DFT results

At the PBEsol+U level, Ba₂CrNbO₆ [Fm3̄m, no. 225] (remark: not the ground state) shows a largest atomic spin magnetic moment of 2.517 μB. At the r2SCAN meta-GGA level, Sr₂PtZn [Amm2, no. 38] shows a formation energy per atom of -0.64 eV per atom. According to r2SCAN meta-GGA, YPtAuIn [F4̄3m, no. 216] has an a-axis length of 6.862 angstrom. According to PET-OMAD-S (machine-learned potential), a neutral nitrogen vacancy (site 5 of 5) in In₄AlN₅ [Cm, no. 8] (30-atom cell, from the pure elements) has a formation energy of 1.66 eV. At the AM05 level, CsKNa₂Te₂ (101̄0) [P3̄m1, no. 164] (18.5 Å film) shows a calculated energy gap of 1.48 eV. At the HSE06 hybrid DFT level, Ti₅NbCo₆ (010) [Immm, no. 71] (9.7 Å film) (remark: doubtful: it includes the strain energy of another functional's geometry) shows a surface formation energy of 2.91 J/m^2. At the rVV10 level, a 2D form of chromium sulfide chloride [P3m1, no. 156] (2 layers) shows a largest atomic spin magnetic moment of 2.939 μB, a MAE per atom (> 0 for easy axis) of 0.020 meV atom⁻¹, an E_MCA/A of the film (> 0 for easy axis) of 0.189 mJ/m² and an atomic orbital magnetic moment (most magnetic element) of -0.018 μB. At the r2SCAN meta-GGA level, La₄Zn₄AlIn₃ [Pm, no. 6] shows a transverse sound velocity vt of the polycrystalline aggregate of 2.402 km/s and a Debye temperature from elastic constants of 271.1 K. According to r2SCAN meta-GGA, PtPd₃Te₈ (101̄0) [P3̄m1, no. 164] (7.0 Å film) has a DOS near EF (about ±0.2 eV) of 0.192 states/eV per atom. According to r2SCAN meta-GGA, a neutral Pt interstitial in CaPtGe [P31m] (27-atom cell) has a maximum change in position of a host atom of 0.748 angstrom. At the r2SCAN meta-GGA level, a (010) film of GdSi (about 8 Å thick) shows a total magnetic moment per atom of 3.77 μB per atom. According to HSE06 hybrid DFT, a copper-on-cadmium substitution in CdZn₄O₅ [I4̄m2, no. 119] (1 in 5) has a calculated gap between the highest occupied and lowest unoccupied levels of 1.892 eV, a net spin magnetic moment per cell of 1 μB and a largest atomic spin magnetic moment of 0.761 μB. At the rev-vdW-DF2 level, Zr2TiSe6 [P-31m] shows a DOS near EF (about ±0.2 eV) of 0.122 states/eV per atom. According to TM, a vanadium-on-titanium substitution (next to 8 Al and 4 Ti) in Ti₃InAl₂ [P4/mmm, no. 123] (1 in 12) (remark: doubtful: it includes the strain energy of another functional's geometry) has a substitution energy E_sub of 0.49 eV. According to MS-B86bl, Hf substituting for Sc in ScAlGe [P4/nmm] (1 in 8) has a DOS near EF (about ±0.4 eV) of 0.455 states/eV per atom. According to GFN1-xTB (tight binding), 1T-TiS2 [P-3m1] (remark: doubtful: it relaxed to a cell whose proportions differ from the given one's by over 8%) has a DOS near EF (about ±0.4 eV) of 1.675 states/eV per atom.